DFT-r2SCAN run on Mg3RbKGeP4 (P2, No. 3), -2.4% [001] uniaxial strain finished: energy relative to the unstrained cell = 1.468 meV/atom, uniaxial stress, positive in tension = -0.800 GPa
PET-OMAD-S (machine-learned potential) run on IrCuMg4 (P4/mmm) finished: elastic constant C44 = 23.84 GPa, Poisson's ratio (Hill average) = 0.302, longitudinal speed of sound in a polycrystal = 4.540 km/s, transverse speed of sound in a polycrystal = 2.419 km/s, elastic Debye temperature = 296.6 K
DFT-PBEsol run on SnSc4O8 (C2/m, No. 12) finished: shear modulus (Hill average) = 52.35 GPa, Young's modulus (Hill average) = 136.1 GPa, Poisson's ratio (Hill average) = 0.300, longitudinal speed of sound in a polycrystal = 6.503 km/s, transverse speed of sound in a polycrystal = 3.475 km/s
MACE-MPA-0 (machine-learned potential) run on Zn3CdTe2Se2 (Pmm2, No. 25) finished: shear modulus (Hill average) = 19.69 GPa, Young's modulus (Hill average) = 51.76 GPa, highest zone-centre vibration of the computed cell = 196.6 cm⁻¹, energy of mixing from CdZn3Se4 and CdZn3Te4 in the Pmm2 structure = 20.50 meV/atom, Poisson's ratio (Hill average) = 0.315, longitudinal speed of sound in a polycrystal = 3.705 km/s
DFT-PBEsol run on InCs2Cl5 (I4mm, No. 107) (remark: without LO-TO splitting) finished: highest zone-center phonon = 312 cm⁻¹
DFT-PBEsol run on Pd7Cu (Fm-3m) finished: longitudinal speed of sound in a polycrystal = 4.854 km/s, transverse speed of sound in a polycrystal = 2.225 km/s, elastic Debye temperature = 308.2 K
N12 run on Hg4Se3S (Amm2, No. 38) finished: volume = 30.2 Å³ per atom
DFT-PBEsol run on CdMgSeS (Pmm2, No. 25), under biaxial strain of -2.25% in the (001) plane finished: energy relative to the unstrained cell = 9.586 meV/atom, mean in-plane stress, positive in tension = -3.362 GPa
Stillinger-Weber (force field) run on Zn2Hg2Se3S (C2, No. 5) finished: volume = 24.6 Å³ per atom
DFT-r2SCAN run on Li2CsCl2I (P2_1/m, No. 11) (remark: doubtful) finished: hole mass (harmonic mean over directions) = 2.451 m_e
LDA+SOC run on 3R-MoS2 (R3m), +2% uniaxial strain along [1-100] finished: energy relative to the unstrained cell = 4.533 meV/atom, uniaxial stress, positive in tension = 4.254 GPa
DFT (LDA) run on Li5PS (P4/mmm) finished: calculated band gap = 1.35 eV
DFT-HSE06 run on Mo3ZrTi4C4 (R3m, No. 160) finished: formation energy = -0.47 eV per atom
DFT-r2SCAN run on AlCuNi (Cmcm, No. 63), under biaxial strain of -1.2% in the (010) plane finished: lattice constant a = 3.029 Å, lattice constant b = 11.95 Å, lattice constant c = 3.814 Å, density = 7.180 g/cm³, mean distance to the nearest neighbour = 2.438 Å, shortest distance from Ni to its first shell of neighbours = 2.438 Å
rVV10 run on SnZrSSe3 (Cm, No. 8) finished: volume = 25.9 Å³ per atom
PET-OMat-S (machine-learned potential) run on Al5PAs2Sb2 (Imm2, No. 44) (remark: without LO-TO splitting) finished: highest zone-center phonon = 395 cm⁻¹
mBEEF run on CoCr2 (Fd-3m, No. 227), -1.5% biaxial strain in (111), no Poisson relaxation (remark: doubtful: the average over energy may be far from the value at the Fermi level itself, and can even change the other way) finished: density of states within about 0.2 eV of the Fermi level = 0.835 states/eV per atom
DFT-r2SCAN run on Sn5SiN8 (Pm, No. 6) finished: volume = 15.3 Å³ per atom
DFT-r2SCAN run on Sn4GaZnRh6 (P6/mmm, No. 191) finished: elastic constant C33 = 283.0 GPa, elastic constant C44 = 66.08 GPa, Poisson's ratio (Hill average) = 0.312, longitudinal speed of sound in a polycrystal = 5.040 km/s, transverse speed of sound in a polycrystal = 2.635 km/s, elastic Debye temperature = 330.3 K
DFT-PBEsol run on antiperovskite Ca3NBi (Pm-3m, No. 221), 2 GPa finished: calculated smallest direct gap = 0.259 eV
SCAN run on Ti3CN2 (Immm, No. 71) (remark: doubtful: it includes the strain energy of another functional's geometry) finished: formation energy = -1.70 eV per atom
evGW@r²SCAN run on K3GeSe3 (C2/m, No. 12), -3.6% biaxial strain in (010), no Poisson relaxation finished: calculated band gap = 4.21 eV
DFT (LDA) run on AgBaN2 (P4/mmm, No. 123) finished: density of states within about 0.2 eV of the Fermi level = 1.113 states/eV per atom, mean Fermi velocity = 2.912 10⁵ m/s
SCAN run on V2W3C2N3 (P-6m2) finished: formation energy = -0.49 eV per atom